crystal  space group  case  functional  remark  result
Ge₆Ni₆Zr  P-31m  Ga_{Ge} (site 2 of 3), 1 of 18 replaced  LDA  -  average DOS within approximately ±0.4 eV of the Fermi level 0.646 states/eV per atom
Na2H6PtO6  P-3  Sr substituting for Na, 16.7% Sr  LDA  -  calculated largest energy gap near the Fermi level 2.132 eV; calculated energy separation between the highest filled and lowest empty states 0.000 eV
Al₄NiSc₂Si₂ (001) surface  I4/mmm  9.3 Å slab  vdW-DF3-opt2  doubtful: it includes the strain energy of another functional's geometry  surface energy 1.4 J m⁻²
Ag₂Pd (001) surface  I4/mmm  5.9 Å slab  HSE06  -  average DOS within approximately ±0.2 eV of the Fermi level 0.245 states/eV per atom